Formula & Space group & Case & Functional & Remark & Result & lab value \\
\hline
CuSiO3 & Pmma & Ag substituting for Cu, 1 in 8 & r2SCAN & not the ground state & net spin moment of the cell 6 μB; largest spin moment on one atom 0.720 μB & - \\
A15 AlMo3 & - & - & LDA & - & density of states within about 0.4 eV of the Fermi level 0.428 states/eV per atom & - \\
MgK2Cl2I2 & #139 & neutral vacancy on the magnesium sublattice, 35-atom simulation cell & LDA & - & net spin moment of the cell 1.96 μB; largest spin moment on one atom 0.391 μB & - \\
Ni2Pd2VHf2As4 & #6 & indium at the palladium position (10-fold site), sublattice concentration 1/6 & r2SCAN & - & density of states within about 0.4 eV of the Fermi level 0.396 states/eV per atom; spin polarisation near the Fermi level 30.20 %; net spin moment of the cell 5.363 μB; largest spin moment on one atom 1.922 μB & - \\
Ga2MoTi3 & #65 & (010) surface, thickness t = 12.9 Å & PBEsol & - & surface energy 1.8 J/m² & - \\
AlAg2SrSe4 & #23 & - & PET-OMAD-S (machine-learned potential) & - & formation energy -0.8 eV per atom & - \\
LiNbO3-type TiNiO3 & - & arsenic at the oxygen position, sublattice concentration 1/24 & r2SCAN+rVV10 & not the ground state; doubtful: it includes the strain energy of another functional's geometry & substitution energy 7.2 eV & - \\
Te2Se & #186 & - & SevenNet-l3i5+D3(BJ) (machine-learned potential) & doubtful: it relaxed to a cell whose proportions differ from the given one's by over 8% & volume 28 Å³ per atom & - \\
NiPt2Co & - & (100) slab, approximately 9 Å in thickness, {110}-oriented in the parent tetragonal frame, palladium in place of the outermost platinum & r2SCAN & - & magnetic moment 1.0 μB per atom & - \\
ZnCu3Ca2Ge4 & #115 & neutral antisite calcium on the copper sublattice (4-fold site), 30-atom supercell, referenced to the pure elements & HSE06 & doubtful: it includes the strain energy of another functional's geometry & formation energy 1.2 eV & - \\
Ta4SrO11 & #182 & niobium at the tantalum position (site 2 of 2), sublattice concentration 1/8 & PBEsol & - & substitution energy 0.7 eV & - \\
Ca8Sb5Te & #82 & - & LDA & - & density of states within about 0.4 eV of the Fermi level 0.485 states/eV per atom & - \\
ZnTe & P6422 & Sn substituting for Zn, 1 in 12 & B1WC & - & calculated widest gap near the Fermi level 0.808 eV; calculated gap between filled and empty levels 0.808 eV & undoped ZnTe (F-43m): band gap = 2.26 eV (bulk) \\
SnTe3 & #123 & bismuth at the tin position, sublattice concentration 1/8 & PBEsol & - & density of states within about 0.4 eV of the Fermi level 0.466 states/eV per atom & - \\
V2BaO6 & #14 & - & HSEsol & - & calculated band gap 3.6 eV & - \\
Sn3Zr2S5Se5 & #156 & neutral vacancy on the selenium sublattice (site 1 of 5), 45-atom supercell, referenced to the pure elements & PET-MAD-S 1.6+D3(BJ) (machine-learned potential) & - & formation energy 1.5 eV & - \\
zircon-type CrHoO4 & - & - & PBEsol+DMFT & - & largest lasting moment of a d shell in the paramagnet 0.956 μB; largest instantaneous moment of a d shell 1.804 μB; mass enhancement of the quasiparticles 2.060 & - \\
In8PAs6Sb & Fmm2 & neutral Sb-on-As antisite (site 2 of 2), 32-atom cell & r2SCAN & - & mean outward shift of the defect site's first shell of neighbours 0.129 Å; largest shift of a host atom 0.143 Å & - \\
Cu2RuHf3 & #123 & (101) surface, thickness t = 9.1 Å & PBEsol & - & surface energy 2.3 J/m² & - \\
SnHfS2Te2 & #156 & neutral antisite tellurium on the tin sublattice (next to 6 Te), 36-atom simulation cell & r2SCAN+D3(BJ) & - & density of states within about 0.4 eV of the Fermi level 0.277 states/eV per atom & - \\
Mg5Zn4 & I4/mmm & (100) surface, 4.4 Å film & PBEsol & - & work function 3.7 eV & - \\
Cd2Mg2CsAs3 & #47 & zinc at the cadmium position, sublattice concentration 1/8 & r2SCAN+D4 & - & substitution energy -0.1 eV & - \\
MoNbTi2C4 & #166 & (11-20) surface, thickness t = 6.1 Å & PBEsol & - & density of states within about 0.2 eV of the Fermi level 0.523 states/eV per atom & - \\
CuNi2Ru2Fe & #5 & - & rVV10 & not the ground state & magnetic moment 0.3 μB per atom & - \\